First-principles data

[DFT-HSE06] Li3CeBi2 [P-3m1]: net magnetic moment μ = 0.2 μB per atom
[SCAN+rVV10] In5AlP6 [Pmm2], Hg substituting for In (site 2 of 3), 1 in 10 (remark: doubtful: it includes the strain energy of another functional's geometry): substitution energy = 1.7 eV
[r2SCAN+D3(BJ)] Hf2SnS4Se2 [Cm], neutral Se interstitial, 27-atom cell: maximum displacement of a host atom from its unrelaxed position = 1.095 Å
[MACE-MPA-0 (machine-learned potential)] CoAg3Zn4 [No. 123], (110) surface plane, 6.0 Å thick: E_surf = 1.0 J m⁻²
[DFT-HSE06] Hf2VTe6 [No. 2], chromium substitutional on vanadium, substitution level 1/4: mean density of states in a window of roughly ±0.4 eV centred on E_F = 0.223 states/eV per atom, DOS spin polarization near E_F = 15.42 %, net spin magnetization integrated over the cell = 8.043 μ_B, largest local magnetic moment (spin contribution) = 3.410 μ_B
[DFT-HSE06] NiAs-type niobium monosulfide [No. 194], (11-20) surface plane, 9.8 Å thick (remark: doubtful: it includes the strain energy of another functional's geometry): E_surf = 1.2 J m⁻²
[DFT (LDA)] NaLuSe2 [R-3m], (11-20) surface, 10.0 Å film: ionization energy = 4.9 eV
[WC] FeCu2Al4 [R-3m]: mean density of states in a window of roughly ±0.2 eV centred on E_F = 0.348 states/eV per atom
[DFT-r2SCAN] HfNb2VN4 [No. 156], (11-20) surface plane, 4.4 Å thick: average nearest-neighbor distance = 1.984 Å, film thickness (nucleus to nucleus) = 2.959 Å, shortest interatomic contact = 1.878 Å
[DFT-PBEsol] Ti2NbVO8 [No. 44], (010) surface plane, 9.8 Å thick: mean density of states in a window of roughly ±0.2 eV centred on E_F = 0.386 states/eV per atom, DOS spin polarization near E_F = 91.66 %, largest local magnetic moment (spin contribution) = 1.188 μ_B
[DFT-r2SCAN] ScPdAuAg [I-4m2], (100) surface, 4.0 Å film: average nearest-neighbor distance = 2.724 Å, film thickness (nucleus to nucleus) = 2.675 Å, shortest interatomic contact = 2.651 Å
[DFT-r2SCAN] CoIn [P6/mmm]: average volume per atom = 18 Å³ per atom
[DFT-HSE06] gallium tantalate (GaTaO4) [No. 60], (010) surface plane, 5.8 Å thick: calculated smallest direct gap = 5.455 eV
[DFT-HSE06] Ir3Ge [I4/mcm]: mean density of states in a window of roughly ±0.4 eV centred on E_F = 0.406 states/eV per atom
[PET-OMat-S (machine-learned potential)] Nb2PtNi [No. 123], aluminum substitutional on nickel, substitution level 1/8: substitution energy = -0.4 eV
[PET-MAD-S 1.6 (machine-learned potential)] Ta3W5C3N5 [No. 6], neutral nitrogen vacancy (site 3 of 5), supercell size: 32 atoms, reference: pure elements (remark: doubtful: it relaxed to a cell whose proportions differ from the given one's by over 8%): ΔE_f = 1.7 eV
[HSE03] Nb3WMo6 [No. 11], (010) surface plane, 9.0 Å thick: mean density of states in a window of roughly ±0.2 eV centred on E_F = 0.642 states/eV per atom
[DFT-r2SCAN] V4Fe5Al [No. 123], (110) surface plane, 8.0 Å thick (remark: doubtful): mean density of states in a window of roughly ±0.2 eV centred on E_F = 0.865 states/eV per atom, DOS spin polarization near E_F = -15.72 %, largest local magnetic moment (spin contribution) = 2.644 μ_B
[MEAM (force field)] Co5NiAl6 [P2/m], (100) surface, 12.0 Å film: E_surf = 1.6 J m⁻²
[DFT-HSE06] Al5Si [P31m], Sb substituting for Si, 1 in 12: mean density of states in a window of roughly ±0.4 eV centred on E_F = 0.374 states/eV per atom
[r2SCAN+D3(BJ)-ATM] CaMgCu [No. 57], neutral argon interstitial, supercell of 24 atoms: mean density of states in a window of roughly ±0.4 eV centred on E_F = 0.470 states/eV per atom
[DFT-PBEsol] CsKMgPb [No. 40]: mean density of states in a window of roughly ±0.4 eV centred on E_F = 0.545 states/eV per atom
[DFT-PBEsol] SrMnRhGe2 [No. 119]: net magnetic moment μ = 0.5 μB per atom
[DFT-PBEsol] LaRu2AlO6 [No. 31]: incompressibility = 219 GPa
[DFT-PBEsol] Au3Cu12Zn11Ag [No. 42] (remark: doubtful): mean density of states in a window of roughly ±0.4 eV centred on E_F = 0.301 states/eV per atom
[DFT-PBEsol] KSmF4 [No. 62], (001) surface plane, 7.7 Å thick: work function Φ = 4.5 eV
[DFT (LDA)] PoGa2Se4 [I4/m], (101) surface, 9.7 Å film: calculated electronic band gap = 1.3 eV
[DFT (LDA)] WSTe [R3m], sheet, 2 layers (remark: doubtful): ionization energy = 3.5 eV
[r2SCAN+D3(BJ)] Pt2SSe3 [No. 6], sheet, 2 layers thick: cleavage energy = 0.5 J m⁻²
[BEEF-vdW] MgAg3 [No. 194], (0001) surface plane, 4.7 Å thick: mean density of states in a window of roughly ±0.2 eV centred on E_F = 0.371 states/eV per atom
[DFT (LDA)] Zr3In2Al [No. 123], thallium substitutional on aluminum, substitution level 1/4 (remark: doubtful: it includes the strain energy of another functional's geometry): substitution energy = 0.7 eV
[PET-OMat-S (machine-learned potential)] YScZnIn [No. 131]: average volume per atom = 23 Å³ per atom